compound; space group; system; theory; result
CaLa2SnN; P2/m, monoclinic; Mn(Sn) defect, 1 in 6; HSE06; "density of states within about 0.4 eV of the Fermi energy 0.323 states/eV per atom; spin polarization ratio near the Fermi energy -10.97 %; net spin magnetization integrated over the cell 4.417 μ_B; maximum site-projected spin moment 5.004 μ_B"
Pd8ZnIn2; -; slab model of the (110) surface, about 12 Å thick (on the ordered crystal's own axes), with Tl for the outermost In; r2SCAN; density of states within about 0.2 eV of the Fermi energy 0.422 states/eV per atom